orthorhombic SnGa5Mg6 in No. 71 by r2SCAN meta-GGA -> imaginary part of the dielectric constant due to interband transitions at 3 eV 14, imaginary part of the dielectric constant due to interband transitions at 5 eV 2.1
orthorhombic Al3Rh2CoZr2Hf in No. 38 by r2SCAN meta-GGA -> DOS at the Fermi level 0.51 per eV per atom
monoclinic WMn2MgO6 in No. 14 by r²SCAN+U -> largest sphere-integrated spin magnetisation 4.19 μB, mean spin splitting ⟨ΔE_s⟩ of the filled bands (topmost 1 eV) 0.037 eV, average spin splitting in the lowest 1 eV of unoccupied states 0.030 eV, energy difference E_non-AM − E_AM between the most stable non-altermagnetic and altermagnetic orders 0.6 meV per magnetic atom
orthorhombic AuMn5Ti6 in No. 71 by r2SCAN meta-GGA -> minimum Ti–Mn interatomic distance 2.60 angstrom, minimum Ti–Au interatomic distance 2.76 angstrom
monoclinic Ag3O8C2 in No. 14 by r2SCAN meta-GGA -> single-crystal elastic constant C11 51.7 GPa, single-crystal elastic constant C12 30.1 GPa, single-crystal elastic constant C13 47.8 GPa, single-crystal elastic constant C22 74.5 GPa, single-crystal elastic constant C23 36.3 GPa, single-crystal elastic constant C33 78.6 GPa
orthorhombic AlHgLi2F8 in No. 65 by HSE06 hybrid DFT -> calculated smallest valence-to-conduction band separation at the same k-point 1.91 eV, calculated band gap including spin-orbit coupling 1.85 eV
cubic Pd7Y in No. 225 by r2SCAN meta-GGA -> average Bader charge of Y 1.73 e, average Bader charge of Pd -0.25 e
orthorhombic ordered LaIn0.5Ga1.5 in No. 69 by r2SCAN meta-GGA -> imaginary part of the dielectric constant due to interband transitions at 0.5 eV 9.2, imaginary part of the dielectric constant due to interband transitions at 0.75 eV 8.9, imaginary part of the dielectric constant due to interband transitions at 1 eV 13, imaginary part of the dielectric constant due to interband transitions at 1.25 eV 23, imaginary part of the dielectric constant due to interband transitions at 1.5 eV 32, imaginary part of the dielectric constant due to interband transitions at 2 eV 14
cubic V2Si2O7 in No. 227 by r²SCAN+U -> pressure derivative of the band gap 3.5 meV/GPa, calculated hydrostatic deformation potential of the gap (dE_g/dlnV) -0.99 eV, calculated change in the smallest direct energy gap per unit volumetric strain -0.99 eV, d(log moment)/d(log volume) 0.22, bulk modulus of elasticity 282 GPa
rhombohedral CrAgLi2Cl6 in No. 146 by HSE06 hybrid DFT -> max abs(m) in Cr atomic spheres 2.79 μB
orthorhombic Ag6LaCa5 in No. 65 by r2SCAN meta-GGA -> volume-normalized absorption cross section of a small nanosphere in water (400–700 nm) 41 μm²/μm³, volume-normalized absorption cross section of a small nanosphere in water (700–1350 nm) 10 μm²/μm³
monoclinic Pd6Fe2Nb in No. 12 by r2SCAN meta-GGA -> Nb local moment -0.26 μB, Fe local moment 3.33 μB